Calculated properties

| compound | space group | system | functional | result |
|---|---|---|---|---|
| Be2YNbSi2 | P-3m1 | under biaxial strain of +2% in the (0001) plane, other dimensions fixed | PBEsol | mean distance to the nearest neighbour 2.405 Å; shortest distance from Y to its first shell of neighbours 2.944 Å; longest distance from Y to its first shell of neighbours 3.021 Å |
| ScGaAl2N4 | P-42m | +0.75% shear strain between [001] and [100] | PBEsol | mean distance to the nearest neighbour 1.936 Å; shortest distance from Sc to its first shell of neighbours 2.050 Å; longest distance from Sc to its first shell of neighbours 2.054 Å |
| Sc4In2AlN7 | R3m | uniaxial [0001] strain of +1.5%, laterally clamped | PBE | mean distance to the nearest neighbour 2.247 Å; shortest distance from Al to its first shell of neighbours 2.158 Å; longest distance from Al to its first shell of neighbours 2.178 Å |
| TaPtSe4 | P2/m | on the lattice of VPtSe4 | PBE+D3(BJ) | mean distance to the nearest neighbour 2.541 Å; mean distance from the Ta site to its 6 nearest neighbours 2.573 Å |
| YPt2Ga2 | I4/mmm | under biaxial strain of -4.5% in the (110) plane, other dimensions fixed | PBE | mean distance to the nearest neighbour 2.527 Å; shortest distance from Y to its first shell of neighbours 3.033 Å; longest distance from Y to its first shell of neighbours 3.273 Å |
| Pb3Ge5 | Cm | keeping the Sn3Ge5 lattice | PBE | mean distance to the nearest neighbour 2.546 Å; mean distance from the Pb site to its 4 nearest neighbours 2.732 Å |
| PdNiGeSi | Pmn21 | +0.75% shear deformation between [100] and [010] | PBE | mean distance to the nearest neighbour 2.391 Å; shortest distance from Si to its first shell of neighbours 2.352 Å; longest distance from Si to its first shell of neighbours 2.835 Å |
| MgPtO2 | R-3m | uniaxial [11-20] strain of +3%, laterally clamped | PBE | mean distance to the nearest neighbour 1.971 Å; shortest distance from Pt to its first shell of neighbours 1.943 Å; longest distance from Pt to its first shell of neighbours 1.943 Å |
| ScYLu2O6 | R32 | keeping the AlYLu2O6 lattice | PBEsol | mean distance to the nearest neighbour 2.050 Å; mean distance from the Sc site to its 3 nearest neighbours 1.963 Å |
| tetradymite-type Sb2SeTe2 | R-3m | uniaxial [11-20] strain of +2.25%, laterally clamped | PBE+D3(BJ) | mean distance to the nearest neighbour 2.989 Å; shortest distance from Te to its first shell of neighbours 2.986 Å; longest distance from Te to its first shell of neighbours 3.002 Å |
| AgCo2Sn | F-43m | - | PBEsol | mean distance to the nearest neighbour 2.659 Å; lattice constant a 6.140 Å; mean distance from the Co site to its 8 nearest neighbours 2.659 Å |
| Fe2InO4 | R-3m | under biaxial strain of +3% in the (0001) plane, other dimensions fixed | PBEsol | mean distance to the nearest neighbour 2.042 Å; shortest distance from Fe to its first shell of neighbours 2.005 Å; longest distance from Fe to its first shell of neighbours 2.165 Å |